Formula, Functional, Remark, Inverse interfacial capacitance density at fixed ionic positions [m²/F], Extra SiO₂-equivalent thickness with electronic screening only [Å]
P63/mmc BN(0001) on P63/mmc Co(0001), r2SCAN+rVV10, an idealized interface; this method failed its lab check, -5.5, -1.9